Computed values

Q: What does r2SCAN give for wurtzite-stannite Cu₂CdSiS₄?
A: The formation enthalpy is -0.64 eV/atom.

Task: estimate the r2SCAN result for BaSrCe₂O₆ (barium strontium cerium oxide) in Pmc2₁.
Answer: cell volume per atom 16.6 Å³ per atom

Task: estimate the Boltzmann equation in r2SCAN result for N1 O3 Zr8 in C2/m (remark: without scattering by electrons; metallic, and in good metals electrons carry most of the heat; the lattice part leaves out scattering by electrons, so may be too high).
Answer: anisotropy factor κ_lat(max)/κ_lat(min) at T = 300 K from the BTE with the r2SCAN meta-GGA 1.23, lattice contribution to the thermal conductivity along the least conducting axis at 300 K, calculated by solving the BTE with the r²SCAN functional 13.48 W m⁻¹ K⁻¹ and isotropic average of the lattice thermal conductivity at 300 K at the r2SCAN level 15.5 W m⁻¹ K⁻¹

Q: What does Boltzmann equation in PET-OMat, on a structure that the potential relaxed and DFT didn't give for wolframite-type MnMoO4 in P2/c (temperature: 300, grain: 20) (remark: without scattering by spins)?
A: The lattice thermal conductivity κ_b at 300 K from BTE calculations with an ML potential is 2.43 W m⁻¹ K⁻¹, the lattice thermal conductivity along the c axis at 300 K (BTE, MLIP) is 6.00 W m⁻¹ K⁻¹ and the mean LTC in 20 nm grains at 300 K from Boltzmann transport calculations using a machine-learned force field is 2.53 W m⁻¹ K⁻¹.

Q: What does r2SCAN+rVV10 with independent particles and HSE06's gap, where absorption reaches 1 per μm give for CsAlS₂ (cesium aluminum sulfide) in C2/c (remark: 0.35 eV above the gap)?
A: The absorption onset (α = 1 μm⁻¹) is 5.02 eV.

Q: What does r2SCAN give for Mg₂WN₃ (magnesium tungsten nitride) in C2/c?
A: The crystal density is 6.44 g/cm^3, the E_hull (compound itself excluded from the hull) is 137 meV/atom, the cohesive energy (E_coh) is 5.23 eV/atom and the electronic DOS g(E_F) is 0.07 per eV per atom.

Task: estimate the r2SCAN result for Li2 O6 Te1 Zr1 in R3.
Answer: max. k_t² 0.5 %, piezoelectric charge coefficient d_33 along the direction of its maximum 2.1 pC/N, highest longitudinal piezoelectric stress constant 0.45 C/m², maximum effective transverse piezoelectric coefficient e31,f 0.85 C/m², piezoelectric voltage coefficient g_33 along the direction of its maximum 13.4 mV m/N and maximum piezoelectric energy-harvesting FOM (e31,f)²/(ε_0ε_r) 3.5 GPa

Q: What does strained cells' stresses (r2SCAN) give for CdSiAsP in I212121?
A: The longitudinal elastic stiffness given to AMSET is 127 GPa.

Q: What does r2SCAN+rVV10 give for zinc-blende magnesium telluride?
A: The rigidity modulus is 13 GPa and the E is 36 GPa.

Task: estimate the r2SCAN result for the (0001) facet of Hf₂Al₄C₅ (hafnium aluminum carbide) in R-3m.
Answer: work function φ 4.14 eV

Q: What does r2SCAN give for the (110) facet of Er₃RuC₄ (erbium ruthenium carbide) in Immm?
A: The E_surf is 1.55 J/m².

Q: What does r2SCAN+rVV10 give for La3NiCl3 in Pm-3m?
A: The maximum atomic magnetic moment μ_max is 0.28 μ_B, the μ_0M_s is 0.00 T, the absolute spin polarisation at the Fermi level is 0.00 % and the energy by which FM order is favored over the best competing order is -20.8 meV per magnetic atom.

Task: estimate the r2SCAN result for the La-Rh-Sn compound LaRhSn in P-62m.
Answer: rigidity modulus 33 GPa and E 90 GPa

Task: estimate the PBE0 result for SrZn₂O₃ (strontium zinc oxide) in Immm (remark: without LO-TO splitting).
Answer: highest phonon wavenumber at q = 0 (without LO–TO splitting) 591 cm^-1

Task: estimate the r2SCAN result for the (11-2) surface of Ba3Ca2Si2N6 in C2/c.
Answer: E_surf 0.88 J/m²

Task: estimate the vdW-DF2 result for C6H2F4 in P21/c.
Answer: formation enthalpy -0.62 eV/atom